First-principles data

Calculations on the gas-phase protolysis Rh(CH2CHCH2)(CO)2 + CH3CH2OH → Rh(CH3CH2O)(CO)2 + CH3CHCH2 with transition-state theory with Eckart tunneling on PW6B95-D3(BJ)//ωB97X-D3(BJ) (remark: the same calculation in ωB97M-V missed its lab check on rates) yield a log₁₀ of the rate coefficient in cm³ molecule⁻¹ s⁻¹ at 100 °C in the high-pressure limit of -23.9, a log₁₀ of the rate coefficient in cm³ molecule⁻¹ s⁻¹ at 200 °C in the high-pressure limit of -22.1, a log₁₀ of the rate coefficient in cm³ molecule⁻¹ s⁻¹ at 300 °C in the high-pressure limit of -20.9 and a log₁₀ of the rate coefficient in cm³ molecule⁻¹ s⁻¹ at 400 °C in the high-pressure limit of -20.0. Calculations on the oxidation of the Ge–Si bond in Ge(OH)$_3$-SiH$_3$ (a cluster model of SiGe) by aqueous H$_2$O$_2$ in the presence of HF (3 additional explicit water molecules, 1 M preassociated etchant, stepwise oxidation) with r2SCAN-D4/SMD//B3LYP-D4 (remark: this method missed its lab check; no saddle was found, so a constrained structure stands in for it) yield a ΔG(isolated reactants → transition state 2) for cleavage of the Ge–Si bond at 25 °C of 26.5 kJ/mol. With r2SCAN on HSE06 geometries, we obtain for a substitutional sulfur impurity adjacent to a substitutional boron impurity (S$_{C}$–B$_{C}$) in cubic diamond (C) (charge 0, spin 1/2, about Cs symmetry, nucleus: S with 3 C at 1.70 to 1.76 Å and 1 B at 1.72 Å, part of the defect and with the most spin) a spin-up minus spin-down electron count in the atom's Voronoi cell of 0.333 electrons. Calculations on one N2 molecule in TiO$_2$ glass (at one cell's bottleneck, in a ring of 7 Ti and 7 O atoms, centred 0.75 Å from the nearest atom of the undisturbed glass, closest contact N to O 2.07 Å) with r2SCAN+rVV10 (remark: not checked against measurements; a learned potential made the glass; bonds of the glass change; a lower path may be missing) yield a permeation barrier (highest point on the lowest-barrier path through the glass, relative to the free gas) of 4.01 eV, a migration barrier from the lowest-energy site to the highest saddle point on the most favorable path through the glass of 2.84 eV and a zero-point vibrational energy correction to the permeation barrier height of 0.07 eV.